Al₂Ru in I4/mmm, No. 139, (110) surface plane, film thickness 4.4 Å by PBE => work function 4.36 eV